HgZn3S2Se2 (space group Amm2, orthorhombic), -1% biaxial strain in the (010) plane; MACE-MPA-0+D3(BJ) (machine-learned potential); cell volume per atom 22.4 A^3/atom